compound  space group  system  functional  remark  result
C diffusion along the coincidence interface of Mo(110) with Ta-terminated WC-type TaN(0001)  -  15:14 lattice match, 0.4° rotation, strains of 1.4% and -0.7% in TaN  DFT (PBEsol)  the same calculation in r2SCAN missed its lab check; an idealized interface  E(substitutional C) − E(most stable C state there) 3.06 eV; excess energy of C on an interstitial site over the most favorable C configuration there 0.00 eV
rocksalt magnesium monoxide  -  Re at the Mg position, N↑ − N↓ equivalent to 2 μB at q = +3 and 3 μB at q = +2  DD-r²SCAN  the carrier changes its orbital on the way; from an extrapolated curve; such barriers missed their lab check, and real ones can be far lower  classical barrier for hole capture at charge state +2 (configuration-coordinate diagram) 0.06 eV
amorphous Ga2O3  -  Ga atom (neighbours O at 1.89, 1.94, 1.94 and 1.97 Å; H at 1.65 Å; nearest metal Ga at 2.79 Å; 1.65 Å from the defect) at interstitial H (charge -1; as H on metal; nearest metals Ga at 1.7 Å, Ga at 1.8 Å, Ga at 2.6 Å, Ga at 2.9 Å and Ga at 3.2 Å)  HSE06 on r²SCAN geometries  such values missed their lab check; a learned potential made the glass; usually not the lowest form at this charge  ⁷¹Ga NMR quadrupolar coupling parameter C_Q 16.3 MHz; quadrupolar asymmetry parameter ηQ 0.84
zincite (zinc monoxide)  -  N at the O position adjacent to Li at the Zn position, charge -1, spin 1/2, about C3v symmetry, nucleus: N with 3 Zn at 1.92 to 1.93 Å and 1 Li at 2.32 Å, part of the defect and with the most spin  DD-PBE0 on HSE06 geometries  -  a_iso(¹⁴N) 26.4 MHz; ¹⁴N anisotropic hyperfine constant b (A∥ = a + 2b) 37.7 MHz; e²Qq/h (¹⁴N) 5.34 MHz; net unpaired spin inside the atomic Voronoi polyhedron 0.840 electrons
bare Rh(111)  -  ordered monolayer of the carboxylic acid C13H10O2 (R-COOH → RCOO* + ½ H2, R = biphenyl-4-yl), 3.22 molecules per nm², 1 per cell  r²SCAN+rVV10 on rev-vdW-DF2 geometries  this kind of calculation missed its lab check; such changes were mostly too negative  ΔWF upon coating -1.37 eV
N on O's site with added H near the interface of amorphous SiO2 on amorphous InGaZnO4 (model 2)  -  3.5 Å into the amorphous InGaZnO4 from interface 2  HSE06 hybrid DFT  one site in one model; the passivant doesn't stay bonded at the defect  spin-only total magnetic moment of the supercell, charge state +1 1 Bohr magnetons; Hirshfeld spin moment of the N atom carrying the most spin, charge state +1 0.81 Bohr magnetons
gaseous MoCp2Br2  -  name: dibromobis(cyclopentadienyl)molybdenum  binary-encounter-Bethe (BEB) theory on G0W0 levels//ωB97X-D3(BJ)  not checked against measurements  total electron-impact ionization cross section at the peak 40.1 Å²; electron energy at the peak of the ionisation cross section 65 eV
aluminium antimonide  F-43m, no. 216  Ba at the Al position  HSE06 hybrid DFT  spin-orbit coupling matters here, and is left out; not checked against measurements  acceptor ionization energy (0/-) 0.68 eV; E_CBM - E(0/-) 1.08 eV
ordered Hf0.5Zr0.5O2  Pc, no. 7  Ta at the Hf position adjacent to Sr at the Hf position, polar orthorhombic phase, Hf and Zr in alternate (001) planes, charge -2, spin 1/2, about C1 symmetry, nucleus: O with 1 Ta at 2.13 Å, 2 Zr at 2.17 to 2.20 Å and 1 Hf at 2.24 Å, 2.13 Å from the atom with the most spin  r²SCAN on HSE06 geometries  -  ¹⁷O quadrupolar coupling constant CQ 0.92 MHz; net unpaired spin inside the atomic Voronoi polyhedron 0.040 electrons
tungsten mononitride  Pm-3m, no. 221  Cd at the W position, rich limits from the elemental reference phases or the onset of spontaneous vacancy formation, neglecting secondary compound phases  optB86b-vdW on r²SCAN geometries  not checked against measurements  heat of solution of bulk cadmium at the W-rich limit 4.27 eV; heat of solution of bulk cadmium at the N-rich limit 3.19 eV
lone oxygen adatom on otherwise adsorbate-free β-Mo2N(001)  -  -  rev-vdW-DF2  -  shortest adatom–Mo bond length at the global-minimum site 2.00 angstrom; height above the topmost atom of the clean surface at the most stable adsorption site 0.85 angstrom; Bader charge in the ground-state adsorption site -1.06 e; adatom local spin magnetic moment, magnitude, by Hirshfeld analysis at the energetically most favourable site 0.00 Bohr magnetons
amorphous In2O3  -  O atom (bonded to 3 In; to 4 In without the defect; 1.62 Å from the defect) at interstitial H (charge -1; as a hydroxyl; nearest metals In at 2.6 Å, In at 2.7 Å, In at 2.7 Å, In at 2.8 Å and In at 2.9 Å)  r2SCAN meta-GGA  such values missed their lab check; a learned potential made the glass; it may ionize in a larger cell; metals trap two of the electrons, and in HSE06 such forms are almost never as stable as charge +1; includes a lasting rearrangement of the glass  ¹⁷O NMR quadrupolar coupling parameter C_Q 3.77 MHz; quadrupolar asymmetry parameter ηQ 0.86
bare Ru(0001)  -  band of the skeletal bend at N bonded to two C and two Ru (mixed with the antisymmetric Ru-N stretch of N bonded to two C and two Ru; skeletal bend at Ru bonded to N and 9 Ru; the lower in wavenumber of 2 such; one mode per cell) at the reacting site before the step SiMe3* → SiMe2* + Me* (earlier: SiMe3(NMe2) dissociates at its bond to NMe2), 1.0 nm² cell  r²SCAN+rVV10  such values missed their lab check in r2SCAN+rVV10  ν̃_harm 409 cm-1; harmonic wavenumber after deuteration (H → D) 367 cm-1
vanadium metal  Im-3m, no. 229  interstitial B (B(i)) diffusion, P_B2H6 = P_H2 = 1 bar, hypothetical dilute solution with compound formation suppressed  PBEsol + harmonic transition-state theory on rescaled r²SCAN geometries and vibrations  the same calculation in r2SCAN missed its lab check on diffusivities; run without spin, though r2SCAN would give the crystal moments; beyond the dilute limit, so only a formal value  log₁₀[Φ/(atoms m⁻¹ s⁻¹)] at 100 °C 20.2; log₁₀[Φ/(atoms m⁻¹ s⁻¹)] at 400 °C 23.9; log₁₀[Φ/(atoms m⁻¹ s⁻¹)] at 800 °C 25.7
amorphous In-Ga-Zn oxide (In:Ga:Zn = 1:3:6)  -  Ga atom (bonded to 5 O; to 4 O without the defect; 2.46 Å from the defect) at interstitial H (charge -1; as a hydroxyl; nearest metals Ga at 2.5 Å, Zn at 2.7 Å, Ga at 2.8 Å, Zn at 2.9 Å and In at 2.9 Å)  LAK on r²SCAN geometries  such values missed their lab check; a learned potential made the glass; metals trap two of the electrons, and in HSE06 such forms are almost never as stable as charge +1; includes a lasting rearrangement of the glass  ⁷¹Ga NMR quadrupolar coupling parameter C_Q -11.6 MHz
Mg-Zr co-doped h-BN-like GaN (16.7% Mg, 16.7% Zr of cation sites), constrained to be planar  -  in-plane cell vectors of the wurtzite phase's (0001) plane scaled by -2% biaxial strain, one special quasi-random Ga32Mg8Zr8N48 cell  DFT (PBEsol)  not checked against measurements  energy referenced to the wurtzite film 423.9 meV per formula unit
Si(110) surface with all other sites capped by H  -  band of the umbrella of GeH3 bonded to Si (2 modes per cell) at the reacting site after the step Ge2H6(g) → GeH3* + GeH3* (at two top atoms that face each other across a trough (bare Si and bare Si)), cell covering 1.3 square nanometres  rev-vdW-DF2  the product may have lower forms  harmonic vibrational frequency (intensity-weighted average) 747 cm-1
gaseous triplet Ru(SiH2Cl)Cl3(CO)2  -  -  ωB97X-V  a species has a lower, rearranged form; a species is a high-lying triplet, not what would really form  molecular dipole moment 2.93 D
Ti_Ga-doped α-Ga2O3 (R-3c) at 3.12% Ga-site occupancy (1.3×10^21 cm^-3)  -  periodic array of neutral dopants, undoped r2SCAN lattice, site symmetry 1, no SOC  TASK on r²SCAN geometries  not checked against measurements; another form is close in energy, and other methods may prefer it  Ti character of the CBM 0.3 %; conduction-band-edge spin splitting ΔEc (minority − majority) 0.015 eV
alpha-aluminum(III) oxide  -  O vacancy adjacent to Ca at the Al position, charge +2, spin 1/2, about C1 symmetry, nucleus: Al with 6 O at 1.83 to 1.97 Å, 1.89 Å from the atom with the most spin  HSE06 hybrid DFT  -  e²qQ/h of ²⁷Al -2.24 MHz; electric field gradient asymmetry parameter 0.34; net unpaired spin inside the atomic Voronoi polyhedron -0.008 electrons; atomic s spin population ρs (PAW sphere) -0.003 electrons; p-orbital spin population in the atom's PAW sphere -0.005 electrons; atomic d spin population ρd (PAW sphere) -0.001 electrons
w-aluminium nitride  -  Ti at the Al position adjacent to O at the N position, charge 0, spin 1, about Cs symmetry, nucleus: Al with 3 N at 1.85 to 1.88 Å and 1 O at 1.86 Å, 3.18 Å from the atom with the most spin, mean of 2 alike  r²SCAN on HSE06 geometries  -  e²qQ/h of ²⁷Al 9.25 MHz; net unpaired spin inside the atomic Voronoi polyhedron 0.007 electrons
iridium  Fm-3m, no. 225  [001] step on the (110) surface, non-reconstructed (430) vicinal slab, 1 ML step height, 9.5 Å terrace width  r²SCAN+rVV10 on rescaled PBEsol geometries  rough, as it depends on the slab's thickness; such dipoles came out smaller than the few measured ones  step dipole moment per repeat unit (positive when it reduces the work function) 0.010 D
W(110), with half a layer of O in threefold hollows (2×1)  -  S atom (in C2H5S; bonded to C, and to 3 W of the surface) of reacted EtSH (split into C2H5S (on W) and H (on W)), coverage 0.88 per nm²  r²SCAN+rVV10  other products may be lower  bond length d(S-C) 1.86 angstrom; shortest S–W bond length to the surface 2.40 angstrom; longest adsorbate–surface S–W bond 2.51 angstrom; height relative to the topmost heavy atom of the surface before adsorption 0.7 angstrom
interstitial H near the interface of SiO2 on the polar faces of 4H-SiC (model 3)  -  1.4 Å into the amorphous SiO2 from interface 1, the Si face, (0001), of 4H-SiC against SiO2, bonded to 1 C at charge +1, bonded to 1 C at charge -1  r2SCAN meta-GGA  one site in one model; shallow levels aren't counted; its rebonding leaves an atom further out short of a bond  stable charge state q at EF = EV (4H-SiC) 1 e; stable defect charge in the n-type limit (EF = E_CBM) of 4H-SiC -1 e
clean GaAs(110) slab  -  surface Ga atom (bonded to 3 As, and to C of the adsorbate; 0.3 Å below the adsorbate-free surface's top heavy atom) beside intact adsorbed hexafluorobutadiene, θ = 0.74 nm⁻²  r²SCAN on r²SCAN+rVV10 geometries  -  Q_Bader of Ga (ground state) 0.84 e; q_Bader(Ga) with the core hole (hole charge included) 0.82 e
product complex of the gas-phase abstraction Pt(CH3)2(cod) + F → Pt(cyclo[CH2CH2CHCHCH2CHCHCH])(CH3)2 + HF  -  doublet; cod: 1,5-cyclooctadiene  PBE0-D3(BJ)//ωB97X-D3(BJ)  not checked against measurements  enthalpy at 298 K with respect to the infinitely separated reactants -221.8 kJ mol⁻¹
second transition state in the aqueous cleavage of the Zr-O bond of ZrF3-OSi(OH)3 (a cluster model of a silicate of Zr) by HF2⁻  -  3 further explicit waters, etchant at 1 mol/L, a path on which the metal first binds the new group; at this point: Zr-F forms and H transfer  B3LYP-D4/C-PCM  -  Zr-O bond distance (bond to the leaving group) 2.044 angstrom; unsigned wavenumber of the imaginary mode 91 cm-1; incipient Zr–F bond length 2.812 angstrom; ∠(forming bond, bond to LG) 76 °
interstitial silicon beneath the stepped Mo(321) surface  -  1.8 Si/nm², most stable site at a depth of 2.15–4.3 Å  rev-vdW-DF2  metastable, as a structure with a displaced host atom lies over 1 eV lower  Si local vibrational mode (LVM) frequency, lowest of three, host frozen 370 cm-1; ν_mid(Si) (middle of 3 modes, fixed host) 410 cm-1; highest of the three Si normal-mode frequencies in a rigid host 587 cm-1
ZnO (space group P6_3mc) doped with 5.9×10²⁰ cm⁻³ of B replacing 1.39% of the Zn atoms  -  non-SOC calculation, ordered array of neutral impurities, host at its undoped r2SCAN lattice constants  LAK on r²SCAN geometries  not checked against measurements  rigid-band Fermi level above the CBM of the pristine host at the same electron density 0.835 eV; N(EF) of the undoped host with rigid bands filled to the same electron concentration 1.4e+21 per eV per cm³
Hf0.5Zr0.5O2:Al,W (6.25 and 3.12 cat%, respectively) in the monoclinic P21/c phase  -  relaxed lattice parameters and positions (zero stress), one Zr15Hf14Al2WO64 SQS, no configurational averaging  DFT-LDA  not checked against measurements  total energy difference with respect to the polar Pca2_1 polymorph -38.2 meV per formula unit
isolated W adatom at the A-type step (square microfacet) of Zn(0001)  -  -  r²SCAN+rVV10  this method missed its lab check on metal adatoms; the adatom is metastable, as it's lower once it enters or rearranges the surface; the adatom is partly embedded, or the surface buckles under it; probably depends on the cell's size  E_ads(step foot) relative to the gas-phase atom (negative = exothermic) -4.872 eV
breaking of the Si-N bond of the SiN_x model cluster Si(NH2)3-NH2 by the H3PO4/H3O⁺ pair in water  -  1 M pre-complexed etchant, +3 explicit H2O, associative route, alternative to the lowest route found  ωB97M-V/C-PCM//B3LYP-D4  this method missed its lab check; ωB97M-V's Si-N barriers are far below those from measured etch rates  Gibbs free energy barrier at 25 °C (largest rise from the reactants or any preceding minimum) 80.1 kJ mol⁻¹